Calculated properties

When the gas-phase dissociative ionization e⁻ + InMe2(OH2) → InMe2 + H2O⁺ + 2 e⁻ is calculated with ωB97M-V//ωB97X-D3(BJ) (remark: not checked against measurements), the thermochemical threshold energy at 0 K is 12.78 eV.
When the gas-phase dissociative electron attachment e⁻ + C2H3Cl → CHCl + CH2⁻ (parent molecule: chloroethylene) is calculated with PBE0-D3(BJ)//ωB97X-D3(BJ) (remark: not checked against measurements; a ground state's spin is unsure), the thermochemical threshold energy at 0 K is 6.54 eV.
When ion-pair production in the gas phase (e + NiOCl → NiCl⁺ + O⁻ + e) is calculated with CCSD(T)//ωB97X-D3(BJ) (remark: not checked against measurements; some of this molecule's thresholds have a large triples correction), the thermochemical threshold energy at 0 K is 11.61 eV.
We ran r2SCAN-D4//ωB97X-D3(BJ) on the gas-phase ion-pair formation e⁻ + MoCl2(OMe) → MoCl2⁻ + OCH3⁺ (rearranged) + e⁻ (remark: not checked against measurements) and found that its thermochemical threshold energy at 0 K is 8.88 eV.